Simulation summary

crystal	space group	case	functional	calculated VBM–CBM gap [eV]
TaLuS<sub>2</sub>Se<sub>2</sub>	-	sheet, under an in-plane biaxial strain of -0.5%	WC	0.00
BC<sub>2</sub>P	P222<sub>1</sub>	uniaxial [100] strain of -1.2%	PBE+D3(BJ)	0.88